First-principles data

Task: estimate the r2SCAN+rVV10 shifted to the HSE06 gap result for C10H10BiN11 (Cmc21).
Answer: index of refraction for a-polarized light (589 nm) 2.15, n (E ∥ b, λ = 589 nm) 1.90 and refractive index n in the crystallographic c direction at λ = 589 nm 1.87

Q: What does DFT (r2SCAN) give for Pt3IrLa6 (P21/c)?
A: The La 5d partial density of states at the Fermi level per eV per La atom is 0.98, the La 4f partial density of states at the Fermi level per eV per La atom is 0.096, the Ir 5d partial density of states at the Fermi level per eV per Ir atom is 0.13 and the Pt 5d partial density of states at the Fermi level per eV per Pt atom is 0.095.

Task: estimate the DFT (r2SCAN) result for La2CoAuC (P4/mmm).
Answer: hyperbolic bandwidth 0.00 eV and mean interband ε″ (800–2500 nm) 29

Q: What does r2SCAN+rVV10 give for AgYCaTe2Se (Cmcm)?
A: The EFG tensor eigenvalue V_zz for Y is 1.91 ×10²¹ V/m², the yttrium electric field gradient (EFG) asymmetry parameter is 0.85, the EFG tensor eigenvalue V_zz for Te is 14.1 ×10²¹ V/m², the tellurium electric field gradient (EFG) asymmetry parameter is 0.02, the EFG tensor eigenvalue V_zz for Se is -8.39 ×10²¹ V/m² and the selenium electric field gradient (EFG) asymmetry parameter is 0.52.

Q: What does DFT (r2SCAN) give for Sn2NiSc (Cmcm)?
A: The mean atomic volume is 20.7 Å³/atom.

Q: What does DFT (r2SCAN) give for Bi2Zr5 (C2/c)?
A: The unscreened Drude ħω_p is 1.65 eV, the minimum principal-axis bare plasma energy ħω_p,min is 1.57 eV, the energy of the lowest plasmon mode is 16.45 eV, the α_s (opaque sample) is 44 %, the daylight transmission at 10 nm thickness is 21 % and the hyperbolic bandwidth is 0.00 eV.

Task: estimate the DFT (r2SCAN) result for IrCo7 (Fm-3m).
Answer: mean atomic volume 11.5 Å³/atom

Q: What does DFT (r2SCAN) give for Rb2KScF6 (I4/m)?
A: The modulus of the potassium nuclear quadrupole coupling e²Qq/h is 0.207 MHz, the position of the highest-frequency peak in the potassium NQR spectrum is 0.104 MHz, the EFG tensor eigenvalue V_zz for Sc is 0.32 ×10²¹ V/m², the scandium electric field gradient (EFG) asymmetry parameter is 0.00, the modulus of the scandium nuclear quadrupole coupling e²Qq/h is 1.70 MHz and the position of the highest-frequency peak in the scandium NQR spectrum is 0.364 MHz.

Task: estimate the DFT (r2SCAN) result for CuHfSiAs (P4/nmm).
Answer: bulk modulus K 136 GPa

Task: estimate the DFT (r2SCAN) result for Ni18Bi3AsS16 (I4/mmm).
Answer: NN Ni–S separation 2.22 Å, NN Ni–As separation 2.46 Å and NN Bi–Ni separation 2.69 Å

Q: What does DFT (r2SCAN) give for Ba2InGa (Amm2)?
A: The EFG tensor eigenvalue V_zz for In is -5.75 ×10²¹ V/m², the indium electric field gradient (EFG) asymmetry parameter is 0.09, the modulus of the indium nuclear quadrupole coupling e²Qq/h is 107 MHz, the position of the highest-frequency peak in the indium NQR spectrum is 17.9 MHz, the EFG tensor eigenvalue V_zz for Ga is -4.70 ×10²¹ V/m² and the gallium electric field gradient (EFG) asymmetry parameter is 0.01.

Q: What does DFT (r2SCAN) give for Nb3Te4 (C2/m)?
A: The electronic density of states at the Fermi level N(E_F) is 0.16 per eV per atom.